Computed values

Task: estimate the r2SCAN with a full core hole result for an O atom (neighbours Ga at 1.83 Å (which has 4 O), Ga at 1.92 Å (5 O), In at 2.40 Å (6 O)) in amorphous phase of In-Ga-Zn-O with 2:3:1 cation stoichiometry (non-defective cell, melt-quench realization 4, spectrum broadened by 1 eV, photon energies calibrated using the experimental ZnO peak) (remark: not checked against measurements; a learned potential made the glass).
Answer: absolute height of the 1st of 4 peaks in the oxygen K-edge absorption spectrum 1.14 Mb, O K-edge absorption cross section at the 2nd of 4 peaks 0.84 Mb, O K-edge absorption cross section at the 3rd of 4 peaks 0.67 Mb and maximum cross-section of the 4th of 4 peaks in the O K-edge absorption spectrum 0.39 Mb

Q: What does LAK with a full core hole on r2SCAN geometries give for an O atom (neighbours Ga at 1.78 Å (which has 4 O), In at 1.97 Å (4 O); 2.92 Å from the defect) at an O vacancy (charge 0; the missing O was bonded to 2 In and 1 Ga; nearest metals In at 1.8 Å, Ga at 1.8 Å, In at 2.5 Å, Ga at 3.6 Å and Ga at 3.6 Å) in indium gallium oxide (amorphous, 1 In per 2 Ga) (broadened by 1 eV, energy scale aligned to the experimental peak of ZnO) (remark: not checked against measurements; a learned potential made the glass)?
A: The absolute height of the 1st of 4 peaks in the oxygen K-edge absorption spectrum is 0.43 Mb, the O K-edge absorption cross section at the 2nd of 4 peaks is 0.93 Mb, the O K-edge absorption cross section at the 3rd of 4 peaks is 0.67 Mb and the maximum cross-section of the 4th of 4 peaks in the O K-edge absorption spectrum is 0.45 Mb.

Q: What does r2SCAN with a full core hole give for an O atom (of a hydroxyl; neighbours Ga at 1.87 Å (which has 4 O), Zn at 2.08 Å (4 O), Zn at 2.20 Å (4 O); H at 0.974 Å; 0.97 Å from the defect) at interstitial H (charge +1; as a hydroxyl; nearest metals Zn at 2.5 Å, Ga at 2.5 Å, Zn at 2.6 Å, Zn at 2.9 Å and Zn at 3.1 Å) in gallium zinc oxide (amorphous, 1 Ga per 2 Zn) (broadened by 1 eV, energy scale aligned to the experimental peak of ZnO) (remark: not checked against measurements; a learned potential made the glass)?
A: The absolute height of the 1st of 2 peaks in the oxygen K-edge absorption spectrum is 1.45 Mb and the O K-edge absorption cross section at the 2nd of 2 peaks is 1.15 Mb.

Q: What does r2SCAN with a full core hole give for an O atom (neighbours Zn at 1.94 Å (which has 4 O), Zn at 2.08 Å (5 O), In at 2.12 Å (6 O)) in amorphous phase of In-Ga-Zn-O with 5:1:6 cation stoichiometry (non-defective cell, melt-quench realization 7, spectrum broadened by 1 eV, photon energies calibrated using the experimental ZnO peak) (remark: not checked against measurements; a learned potential made the glass)?
A: The absolute height of the 1st of 4 peaks in the oxygen K-edge absorption spectrum is 1.21 Mb, the O K-edge absorption cross section at the 2nd of 4 peaks is 0.68 Mb, the O K-edge absorption cross section at the 3rd of 4 peaks is 0.62 Mb and the maximum cross-section of the 4th of 4 peaks in the O K-edge absorption spectrum is 0.40 Mb.

Q: What does LAK with a full core hole on r2SCAN geometries give for an O atom (of a hydroxyl; neighbours Ga at 1.90 Å (which has 4 O), Zn at 2.14 Å (4 O), Zn at 2.33 Å (4 O); H at 0.989 Å; 0.99 Å from the defect) at interstitial H (charge +1; as a hydroxyl; nearest metals Ga at 2.4 Å, Ga at 2.6 Å, Zn at 2.6 Å, Zn at 2.6 Å and Zn at 2.6 Å) in gallium zinc oxide (amorphous, 1 Ga per 1 Zn) (broadened by 1 eV, energy scale aligned to the experimental peak of ZnO) (remark: not checked against measurements; a learned potential made the glass; includes a lasting rearrangement of the glass)?
A: The σ_abs at the only O K-edge peak is 1.44 Mb.

Task: estimate the r2SCAN with half a core hole result for an O atom (neighbours Ga at 1.86 Å (which has 4 O), Zn at 1.97 Å (4 O), Zn at 2.10 Å (4 O), In at 2.39 Å (6 O)) in amorphous In-Ga-Zn oxide (In:Ga:Zn = 1:1:2) (defect-free, quenched sample 7, 1 eV broadening, energy scale calibrated to ZnO's measured peak) (remark: not checked against measurements; a learned potential made the glass).
Answer: absolute height of the 1st of 2 peaks in the oxygen K-edge absorption spectrum 1.50 Mb and O K-edge absorption cross section at the 2nd of 2 peaks 0.51 Mb

Q: What does LAK with a full core hole on r2SCAN geometries give for an O atom (of a hydroxyl; neighbours Ga at 1.87 Å (which has 4 O), In at 2.07 Å (6 O); H at 1.019 Å; 1.02 Å from the defect) at interstitial H (charge +1; as a hydroxyl; nearest metals Ga at 2.4 Å, In at 2.6 Å, In at 2.9 Å, In at 2.9 Å and In at 3.1 Å) in amorphous phase of In-Ga-Zn-O with 3:2:1 cation stoichiometry (broadened by 1 eV, energy scale aligned to the experimental peak of ZnO) (remark: not checked against measurements; a learned potential made the glass; includes a lasting rearrangement of the glass)?
A: The absolute height of the 1st of 2 peaks in the oxygen K-edge absorption spectrum is 0.77 Mb and the O K-edge absorption cross section at the 2nd of 2 peaks is 1.30 Mb.

Q: What does LAK with a full core hole on r2SCAN geometries give for an O atom (neighbours Ga at 1.85 Å (which has 4 O), In at 2.08 Å (4 O), In at 2.16 Å (6 O)) in amorphous In-Ga oxide (In:Ga = 2:1) (defect-free, quenched sample 6, 1 eV broadening, energy scale calibrated to ZnO's measured peak) (remark: not checked against measurements; a learned potential made the glass)?
A: The absolute height of the 1st of 2 peaks in the oxygen K-edge absorption spectrum is 1.00 Mb and the O K-edge absorption cross section at the 2nd of 2 peaks is 0.92 Mb.

Task: estimate the r2SCAN with half a core hole result for an O atom (neighbours Ga at 1.85 Å (which has 4 O), Ga at 1.90 Å (5 O), Ga at 2.05 Å (5 O)) in amorphous In-Ga-Zn oxide (In:Ga:Zn = 1:2:1) (defect-free, quenched sample 8, 1 eV broadening, energy scale calibrated to ZnO's measured peak) (remark: not checked against measurements; a learned potential made the glass).
Answer: absolute height of the 1st of 3 peaks in the oxygen K-edge absorption spectrum 1.20 Mb, O K-edge absorption cross section at the 2nd of 3 peaks 0.88 Mb and O K-edge absorption cross section at the 3rd of 3 peaks 0.56 Mb

Q: What does LAK with a full core hole on r2SCAN geometries give for an O atom (neighbours Ga at 1.76 Å (which has 4 O), Ga at 1.83 Å (5 O)) in amorphous Ga2O3 (defect-free, quenched sample 5, 1 eV broadening, energy scale calibrated to ZnO's measured peak) (remark: not checked against measurements; a learned potential made the glass)?
A: The absolute height of the 1st of 5 peaks in the oxygen K-edge absorption spectrum is 0.89 Mb, the O K-edge absorption cross section at the 2nd of 5 peaks is 0.67 Mb, the O K-edge absorption cross section at the 3rd of 5 peaks is 0.47 Mb, the maximum cross-section of the 4th of 5 peaks in the O K-edge absorption spectrum is 0.39 Mb and the maximum cross-section of the 5th of 5 peaks in the O K-edge absorption spectrum is 0.38 Mb.

Task: estimate the r2SCAN with a full core hole result for an O atom (neighbours Zn at 1.95 Å (which has 4 O), Zn at 1.96 Å (4 O), Zn at 1.96 Å (4 O), Zn at 1.99 Å (4 O)) in amorphous In-Zn oxide (In:Zn = 1:5) (defect-free, quenched sample 1, rearranged to a lower form, 1 eV broadening, energy scale calibrated to ZnO's measured peak) (remark: not checked against measurements; a learned potential made the glass).
Answer: absolute height of the 1st of 2 peaks in the oxygen K-edge absorption spectrum 1.12 Mb and O K-edge absorption cross section at the 2nd of 2 peaks 0.46 Mb

Q: What does LAK with a full core hole on r2SCAN geometries give for an O atom (neighbours Ga at 1.98 Å (which has 5 O), In at 2.07 Å (4 O), In at 2.08 Å (5 O); 3.18 Å from the defect) at an O vacancy (charge +2; the missing O was bonded to 2 In, 1 Ga and 1 Zn; nearest metals In at 2.3 Å, Zn at 2.5 Å, In at 3.0 Å, Ga at 3.3 Å and Ga at 3.4 Å) in a-InGaZnO4 obtained at a quenching rate of 270 K ps⁻¹ (broadened by 1 eV, energy scale aligned to the experimental peak of ZnO) (remark: not checked against measurements; a learned potential made the glass; includes a lasting rearrangement of the glass)?
A: The absolute height of the 1st of 2 peaks in the oxygen K-edge absorption spectrum is 0.99 Mb and the O K-edge absorption cross section at the 2nd of 2 peaks is 0.61 Mb.

Task: estimate the LAK with a full core hole on r2SCAN geometries result for an O atom (neighbours Ga at 1.85 Å (which has 4 O), Ga at 1.87 Å (4 O), Ga at 1.92 Å (4 O); 3.99 Å from the defect) at an O vacancy (charge +2; the missing O was bonded to 2 Ga and 1 Zn; nearest metals Ga at 2.1 Å, Zn at 2.1 Å, Ga at 2.5 Å, Zn at 2.8 Å and Ga at 3.1 Å) in gallium zinc oxide (amorphous, 2 Ga per 1 Zn) (broadened by 1 eV, energy scale aligned to the experimental peak of ZnO) (remark: not checked against measurements; a learned potential made the glass; includes a lasting rearrangement of the glass).
Answer: absolute height of the 1st of 2 peaks in the oxygen K-edge absorption spectrum 1.24 Mb and O K-edge absorption cross section at the 2nd of 2 peaks 0.50 Mb

Task: estimate the r2SCAN with a full core hole result for an O atom (neighbours In at 2.10 Å (which has 3 O), In at 2.10 Å (5 O), In at 2.24 Å (6 O); 2.3 Å from the defect) at an O vacancy (charge 0; the missing O was bonded to 4 In; nearest metals In at 1.4 Å, In at 2.0 Å, In at 2.4 Å, In at 2.8 Å and Zn at 3.7 Å) in indium zinc oxide (amorphous, 2 In per 1 Zn) (broadened by 1 eV, energy scale aligned to the experimental peak of ZnO) (remark: not checked against measurements; a learned potential made the glass).
Answer: absolute height of the 1st of 4 peaks in the oxygen K-edge absorption spectrum 0.76 Mb, O K-edge absorption cross section at the 2nd of 4 peaks 0.82 Mb, O K-edge absorption cross section at the 3rd of 4 peaks 0.70 Mb and maximum cross-section of the 4th of 4 peaks in the O K-edge absorption spectrum 0.44 Mb

Task: estimate the r2SCAN with half a core hole result for an O atom (neighbours Ga at 1.88 Å (which has 4 O), In at 2.08 Å (4 O), In at 2.13 Å (4 O); 2.35 Å from the defect) at an O vacancy (charge 0; the missing O was bonded to 3 In and 1 Ga; nearest metals In at 1.6 Å, In at 2.0 Å, Ga at 2.4 Å, In at 2.4 Å and In at 3.7 Å) in amorphous In-Ga oxide (In:Ga = 1:1) (1 eV broadening, energy scale calibrated to ZnO's measured peak) (remark: not checked against measurements; a learned potential made the glass).
Answer: absolute height of the 1st of 2 peaks in the oxygen K-edge absorption spectrum 1.08 Mb and O K-edge absorption cross section at the 2nd of 2 peaks 0.89 Mb

Q: What does r2SCAN with a full core hole give for an O atom (neighbours Ga at 1.86 Å (which has 4 O), Zn at 2.04 Å (5 O), In at 2.18 Å (6 O), In at 2.46 Å (6 O)) in amorphous In-Ga-Zn oxide (In:Ga:Zn = 2:1:1) (defect-free, quenched sample 7, 1 eV broadening, energy scale calibrated to ZnO's measured peak) (remark: not checked against measurements; a learned potential made the glass)?
A: The σ_abs at the only O K-edge peak is 1.09 Mb.

Task: estimate the r2SCAN with half a core hole result for an O atom (neighbours Zn at 1.94 Å (which has 4 O), Zn at 1.95 Å (4 O), Zn at 1.96 Å (4 O), In at 2.12 Å (6 O)) in indium zinc oxide (amorphous, 1 In per 2 Zn) (non-defective cell, melt-quench realization 1, spectrum broadened by 1 eV, photon energies calibrated using the experimental ZnO peak) (remark: not checked against measurements; a learned potential made the glass).
Answer: absolute height of the 1st of 4 peaks in the oxygen K-edge absorption spectrum 0.89 Mb, O K-edge absorption cross section at the 2nd of 4 peaks 0.87 Mb, O K-edge absorption cross section at the 3rd of 4 peaks 1.00 Mb and maximum cross-section of the 4th of 4 peaks in the O K-edge absorption spectrum 0.63 Mb

Task: estimate the r2SCAN with a full core hole result for an O atom (neighbours Ga at 1.92 Å (which has 4 O), Zn at 1.95 Å (4 O), Ga at 2.00 Å (5 O), Ga at 2.01 Å (4 O); 2.87 Å from the defect) at an O vacancy (charge 0; the missing O was bonded to 2 Ga; nearest metals Ga at 1.7 Å, Ga at 1.7 Å, Zn at 2.7 Å, Ga at 2.9 Å and Zn at 3.1 Å) in amorphous In-Ga-Zn oxide (In:Ga:Zn = 1:4:1) (1 eV broadening, energy scale calibrated to ZnO's measured peak) (remark: not checked against measurements; a learned potential made the glass).
Answer: absolute height of the 1st of 2 peaks in the oxygen K-edge absorption spectrum 1.20 Mb and O K-edge absorption cross section at the 2nd of 2 peaks 0.86 Mb

Task: estimate the r2SCAN with half a core hole result for an O atom (of a hydroxyl; neighbours Ga at 2.10 Å (which has 6 O), In at 2.13 Å (6 O), In at 2.33 Å (5 O); H at 0.980 Å; 0.98 Å from the defect) at interstitial H (charge +1; as a hydroxyl; nearest metals Ga at 2.3 Å, In at 2.4 Å, Ga at 2.5 Å, In at 2.7 Å and Ga at 2.8 Å) in indium gallium oxide (amorphous, 1 In per 5 Ga) (broadened by 1 eV, energy scale aligned to the experimental peak of ZnO) (remark: not checked against measurements; a learned potential made the glass).
Answer: absolute height of the 1st of 2 peaks in the oxygen K-edge absorption spectrum 0.63 Mb and O K-edge absorption cross section at the 2nd of 2 peaks 1.73 Mb

Task: estimate the r2SCAN with half a core hole result for an O atom (neighbours Ga at 1.81 Å (which has 4 O), Ga at 1.91 Å (3 O), Zn at 1.94 Å (4 O); 3.16 Å from the defect) at an O vacancy (charge 0; the missing O was bonded to 3 Ga; nearest metals Ga at 1.6 Å, Ga at 1.6 Å, Ga at 2.9 Å, Zn at 3.7 Å and Ga at 3.7 Å) in amorphous Ga-Zn oxide (Ga:Zn = 5:1) (1 eV broadening, energy scale calibrated to ZnO's measured peak) (remark: not checked against measurements; a learned potential made the glass).
Answer: absolute height of the 1st of 2 peaks in the oxygen K-edge absorption spectrum 0.87 Mb and O K-edge absorption cross section at the 2nd of 2 peaks 1.41 Mb

Q: What does LAK with a full core hole on r2SCAN geometries give for an O atom (neighbours Zn at 1.93 Å (which has 4 O), Zn at 1.96 Å (4 O), Zn at 2.06 Å (5 O), Zn at 2.07 Å (5 O)) in gallium zinc oxide (amorphous, 1 Ga per 5 Zn) (non-defective cell, melt-quench realization 2, spectrum broadened by 1 eV, photon energies calibrated using the experimental ZnO peak) (remark: not checked against measurements; a learned potential made the glass)?
A: The absolute height of the 1st of 4 peaks in the oxygen K-edge absorption spectrum is 0.82 Mb, the O K-edge absorption cross section at the 2nd of 4 peaks is 0.84 Mb, the O K-edge absorption cross section at the 3rd of 4 peaks is 0.51 Mb and the maximum cross-section of the 4th of 4 peaks in the O K-edge absorption spectrum is 0.67 Mb.

Q: What does r2SCAN with a full core hole give for an O atom (neighbours Zn at 1.99 Å (which has 4 O), In at 2.14 Å (5 O), In at 2.23 Å (6 O), In at 2.34 Å (6 O)) in amorphous In-Ga-Zn oxide (In:Ga:Zn = 4:1:1) (defect-free, quenched sample 6, 1 eV broadening, energy scale calibrated to ZnO's measured peak) (remark: not checked against measurements; a learned potential made the glass)?
A: The absolute height of the 1st of 3 peaks in the oxygen K-edge absorption spectrum is 0.89 Mb, the O K-edge absorption cross section at the 2nd of 3 peaks is 0.96 Mb and the O K-edge absorption cross section at the 3rd of 3 peaks is 0.65 Mb.

Task: estimate the LAK with a full core hole on r2SCAN geometries result for an O atom (neighbours In at 2.06 Å (which has 4 O), In at 2.13 Å (6 O), In at 2.13 Å (6 O), In at 2.46 Å (6 O)) in indium zinc oxide (amorphous, 5 In per 1 Zn) (non-defective cell, melt-quench realization 5, spectrum broadened by 1 eV, photon energies calibrated using the experimental ZnO peak) (remark: not checked against measurements; a learned potential made the glass).
Answer: absolute height of the 1st of 2 peaks in the oxygen K-edge absorption spectrum 0.85 Mb and O K-edge absorption cross section at the 2nd of 2 peaks 0.82 Mb

Q: What does r2SCAN with a full core hole give for an O atom (neighbours Ga at 1.84 Å (which has 4 O), In at 2.01 Å (4 O), In at 2.31 Å (6 O)) in amorphous phase of In-Ga-Zn-O with 2:1:3 cation stoichiometry (non-defective cell, melt-quench realization 6, spectrum broadened by 1 eV, photon energies calibrated using the experimental ZnO peak) (remark: not checked against measurements; a learned potential made the glass)?
A: The absolute height of the 1st of 2 peaks in the oxygen K-edge absorption spectrum is 0.92 Mb and the O K-edge absorption cross section at the 2nd of 2 peaks is 0.52 Mb.

Task: estimate the r2SCAN with a full core hole result for an O atom (neighbours Zn at 1.93 Å (which has 4 O), In at 2.06 Å (5 O), In at 2.19 Å (6 O), In at 2.52 Å (5 O)) in indium zinc oxide (amorphous, 1 In per 1 Zn) (quench 6, defect-free, rearranged to lower energy, 1 eV broadening, energies calibrated to expt. ZnO peak) (remark: not checked against measurements; a learned potential made the glass).
Answer: absolute height of the 1st of 3 peaks in the oxygen K-edge absorption spectrum 0.79 Mb, O K-edge absorption cross section at the 2nd of 3 peaks 0.86 Mb and O K-edge absorption cross section at the 3rd of 3 peaks 0.63 Mb

Q: What does r2SCAN with half a core hole give for an O atom (neighbours Ga at 1.87 Å (which has 4 O), Zn at 1.88 Å (3 O), In at 2.07 Å (5 O); 3.83 Å from the defect) at an O vacancy (charge 0; the missing O was bonded to 2 In, 1 Ga and 1 Zn; nearest metals In at 1.8 Å, Zn at 1.9 Å, In at 2.3 Å, Zn at 3.2 Å and Ga at 3.2 Å) in amorphous phase of In-Ga-Zn-O with 1:3:2 cation stoichiometry (broadened by 1 eV, energy scale aligned to the experimental peak of ZnO) (remark: not checked against measurements; a learned potential made the glass; includes a lasting rearrangement of the glass)?
A: The absolute height of the 1st of 5 peaks in the oxygen K-edge absorption spectrum is 0.97 Mb, the O K-edge absorption cross section at the 2nd of 5 peaks is 0.88 Mb, the O K-edge absorption cross section at the 3rd of 5 peaks is 0.87 Mb, the maximum cross-section of the 4th of 5 peaks in the O K-edge absorption spectrum is 0.48 Mb and the maximum cross-section of the 5th of 5 peaks in the O K-edge absorption spectrum is 0.55 Mb.

Task: estimate the LAK with a full core hole on r2SCAN geometries result for an O atom (neighbours Ga at 2.10 Å (which has 5 O), In at 2.20 Å (5 O), In at 2.21 Å (5 O), In at 2.21 Å (6 O)) in amorphous In-Ga oxide (In:Ga = 3:1) (defect-free, quenched sample 8, 1 eV broadening, energy scale calibrated to ZnO's measured peak) (remark: not checked against measurements; a learned potential made the glass).
Answer: absolute height of the 1st of 2 peaks in the oxygen K-edge absorption spectrum 1.31 Mb and O K-edge absorption cross section at the 2nd of 2 peaks 0.68 Mb